Calculated properties

CuIn<sub>3</sub>Sb<sub>2</sub>Te<sub>2</sub> (Fmm2) was studied in HSE06+D3, where its formation energy equals -0.19 eV per atom.
Interstitial Cu in Mg<sub>2</sub>AsN<sub>3</sub> (Cmc2<sub>1</sub>) was studied in r2SCAN, against HSE06's band edges, where its donor CTL below the CB minimum equals 0.84 eV, its E<sub>A</sub> − E<sub>V</sub> equals 3.26 eV and its min(E<sub>T</sub> − E<sub>V</sub>, E<sub>C</sub> − E<sub>T</sub>) for the deepest defect level equals 0.84 eV.
Within r2SCAN, Tm<sub>7</sub>Ta<sub>8</sub>AuC<sub>16</sub> (P-1) is found to have a cell volume per atom of 12.7 A^3/atom.
Within r2SCAN+U+rVV10, CuMnCl<sub>3</sub> (Pnma) is found to have a mean specific surface energy of the Wulff polyhedron of 0.26 J m⁻², a Wulff area fraction of the main facet family of 27 %, an equilibrium morphology flatness of 1.32, an elongation of the Wulff polyhedron of 1.376 and an E<sub>f</sub> of a 5 nm nanoparticle of -1.115 eV per atom.
a (110)-oriented Ti<sub>6</sub>Ni<sub>16</sub>Si<sub>7</sub> G-phase surface was studied in r2SCAN, where its F adsorption energy (r2SCAN) equals -2.247 eV.
Within HSE06, hexagonal YGaO<sub>3</sub> (P6<sub>3</sub>cm) is found to have a calculated electronic band gap of 4.75 eV.
Within r2SCAN+rVV10, a neutral In vacancy in Pr<sub>2</sub>InTe (Cmcm) (In-rich) is found to have an energy of formation of 2.55 eV.
a (110)-oriented Ga<sub>2</sub>TeSe<sub>2</sub> surface (I4<sub>1</sub>md) was studied in r2SCAN, where its ionization energy equals 5.64 eV.
Within PBEsol, TaW<sub>2</sub>B<sub>4</sub> (Immm) is found to have a magnetic moment of 0.00 μB per atom.
Within r2SCAN, Bi<sub>3</sub>InS<sub>6</sub> (P2<sub>1</sub>/m) is found to have a cell volume per atom of 26.8 A^3/atom.
Within r2SCAN+rVV10, the (130) surface of Cs2PbBi2 (Ibam) is found to have a surface energy γ of 0.21 J m⁻².
Sr<sub>24</sub>HoIr<sub>7</sub>O<sub>48</sub> (P-1) was studied in r2SCAN, where its formation energy equals -2.34 eV per atom.